First-principles data

With r2SCAN, we obtain for monoclinic ZrSnS$_2$Se$_2$ (Pm) a DOS near E$_F$ (about ±0.2 eV) of 0.094 states/eV per atom.
Calculations on a (10-10) film of TaN (about 8 Å thick) with PBE yield a DOS near E$_F$ (about ±0.2 eV) of 0.381 states/eV per atom.
Calculations on trigonal GeSi$_2$C$_2$Sn (P3m1) with r2SCAN yield a DOS near E$_F$ (about ±0.2 eV) of 0.119 states/eV per atom.
Calculations on the L10 PdZn (1 0 1) surface (13.3 Å film) with r2SCAN yield a DOS near E$_F$ (about ±0.2 eV) of 0.276 states/eV per atom.
Calculations on the (010) surface of Ru2PtNi (Cm) (6.6 Å film) with PBEsol yield a DOS near E$_F$ (about ±0.2 eV) of 1.676 states/eV per atom.
Calculations on a sheet of trigonal Cu$_3$Bi$_2$ (P-3m1) (3 layers) with r2SCAN+D3(BJ) (remark: doubtful) yield a DOS near E$_F$ (about ±0.2 eV) of 0.386 states/eV per atom.
Calculations on the hexagonal MoAl$_5$ (10-10) surface (P6$_3$22) (8.5 Å film) with PBEsol yield a DOS near E$_F$ (about ±0.2 eV) of 0.529 states/eV per atom.
Calculations on the (001) surface of AlW2 (Fmmm) (19.6 Å film) with PBE yield a DOS near E$_F$ (about ±0.2 eV) of 0.716 states/eV per atom.
With PBEsol, we obtain for the rhombohedral Be$_2$Co$_4$GaGe (11-20) surface (R-3m) (9.6 Å film) a DOS near E$_F$ (about ±0.2 eV) of 0.668 states/eV per atom.
Calculations on the rhombohedral ordered Ta$_{0.5}$Nb$_{0.5}$C (11-20) surface (R-3m) (7.8 Å film) with LDA yield a DOS near E$_F$ (about ±0.2 eV) of 0.530 states/eV per atom.
With PBEsol, we obtain for the tetragonal BaNi$_2$As$_2$ (1 0 1) surface (11.5 Å film) a DOS near E$_F$ (about ±0.2 eV) of 0.698 states/eV per atom.
With PBE+D3(BJ), we obtain for the tetragonal In (0 0 1) surface (I4/mmm) (8.6 Å film) (remark: doubtful) a DOS near E$_F$ (about ±0.2 eV) of 0.577 states/eV per atom.
Calculations on HfZr2N3 (P-3m1) with rev-vdW-DF2 yield a DOS near E$_F$ (about ±0.2 eV) of 0.309 states/eV per atom.
With BLYP, we obtain for a (110) film of AgPb (about 13 Å thick, with Li for the outermost Ag) a DOS near E$_F$ (about ±0.2 eV) of 0.348 states/eV per atom.
Calculations on a (001) film of MoSi$_2$ (about 8 Å thick, with Ge for the outermost Si) with LDA yield a DOS near E$_F$ (about ±0.2 eV) of 0.582 states/eV per atom.
With optB88-vdW, we obtain for cubic NiCu (Pm-3m) (remark: doubtful) a DOS near E$_F$ (about ±0.2 eV) of 1.250 states/eV per atom and a spin polarization P close to the Fermi level of -42.33 %.